DFT results

YRh2GaSi (P4/nmm) / DFT-r2SCAN (remark: metallic, and in good metals electrons carry most of the heat) / bulk-to-shear modulus ratio 3.53 / longitudinal sound velocity 5.28 km s⁻¹ / transverse elastic wave velocity vt 2.39 km s⁻¹ / Debye velocity 2.70 km s⁻¹ / characteristic Debye temperature Θ 313 K / minimum lattice thermal conductivity 0.85 W/(m·K)
Sr2MgZn3Sn4 (P-4m2) / DFT-r2SCAN (remark: metallic, and in good metals electrons carry most of the heat) / bulk-to-shear modulus ratio 1.81 / longitudinal sound velocity 3.91 km s⁻¹ / transverse elastic wave velocity vt 2.20 km s⁻¹ / Debye velocity 2.45 km s⁻¹ / characteristic Debye temperature Θ 249 K / minimum lattice thermal conductivity 0.54 W/(m·K)